Q: What does MS-PBEl give for a neutral In interstitial in In3PSb2 (P-3m1) (24-atom cell)?
A: The density of states within about 0.4 eV of the Fermi level is 0.418 states/eV per atom.

Task: estimate the r2SCAN+SOC result for the (100) surface of Hf2Zr2CN (Cmmm) (3.8 Å film) (remark: doubtful: it includes the strain energy of another functional's geometry).
Answer: surface energy 2.25 J/m2

Q: What does DFT-HSE06 give for the (100) surface plane of strontium zinc oxide (SrZnO2) (#62) (14.5 Å film)?
A: The mean distance to the nearest neighbour is 2.058 Å, the distance between the film's outermost nuclei is 15.42 Å and the shortest distance between two atoms is 1.818 Å.

Q: What does PET-MAD-S 1.6 (machine-learned potential) give for Cd2Sn2Bi3Sb (#5)?
A: The formation energy is 0.01 eV/atom.

Task: estimate the SCAN+rVV10 result for substitutional tin on the titanium site (site 4 of 4) in HfZr2Ti5N4 (#25) (1 in 15).
Answer: density of states within about 0.4 eV of the Fermi level 0.503 states/eV per atom

Q: What does DFT-PBEsol give for substitutional cobalt on the calcium site in powellite (calcium molybdate) (25% Co)?
A: The net spin moment of the cell is 3 μB and the largest spin moment on one atom is 2.476 μB.

Q: What does DD-r2SCANH give for the neutral sodium self-interstitial in NaY3SiS7 (#173) (24-atom cell) (remark: doubtful: a hybrid seldom loses a moment, so this one has probably kept a false state from its start)?
A: The theoretical widest gap near the Fermi level is 2.868 eV, the theoretical gap between filled and empty levels is 0.000 eV, the net spin moment of the cell is 0.000 μB and the largest spin moment on one atom is 0.005 μB.

Q: What does HLE17 give for Na substituting for W in WPt2 (Immm) (1 in 9)?
A: The density of states within about 0.4 eV of the Fermi level is 0.602 states/eV per atom.

Task: estimate the MS1 result for ScMnRuSi2 (#119).
Answer: density of states within about 0.4 eV of the Fermi level 0.349 states/eV per atom, spin polarisation near the Fermi level 15.09 % and largest spin moment on one atom 2.882 μB

Q: What does DFT-PBEsol give for Cs2TaBr4I2 (#139)?
A: The elastic constant C33 is 16.79 GPa, the elastic constant C44 is 8.32 GPa, the Poisson's ratio (Hill average) is 0.263, the longitudinal speed of sound in a polycrystal is 1.982 km/s, the transverse speed of sound in a polycrystal is 1.123 km/s and the elastic Debye temperature is 112.4 K.

Q: What does DFT-r2SCAN give for Ba2CaRuO6 (#225) (remark: not the ground state)?
A: The elastic constant C44 is 52.18 GPa, the largest spin moment on one atom is 1.202 μB, the Poisson's ratio (Hill average) is 0.287, the longitudinal speed of sound in a polycrystal is 5.897 km/s, the transverse speed of sound in a polycrystal is 3.221 km/s and the elastic Debye temperature is 438.4 K.

Q: What does r2SCAN-L give for In substituting for Al (next to 6 Al and 6 Cu) in NiCu2Al2 (R3m) (1 in 14) (remark: doubtful: it includes the strain energy of another functional's geometry)?
A: The substitution energy is 1.26 eV.